Ga3Al3N4P2 (space group P3m1, #156) (-4.5% [11-20] uniaxial strain) was studied in HSE06, where its calculated band gap equals 0.00 eV.

Within HSE06+D3, OsHBr2Cl4 (space group C2/m) is found to have a calculated band gap of 1.88 eV.

Fe5PtPd3Ni (space group P4mm, #99) was studied in PBEsol, where its calculated band gap equals 0.00 eV.

Within HSE06, AgCu2In5 (space group Cm) (-2.4% biaxial strain in the (001) plane) is found to have a calculated band gap of 0.00 eV.